Computed values

r2SCAN+U+rVV10 gives Na2CuMnBr6 (space group P1, no. 1) a volume of 27.6 Å^3/atom.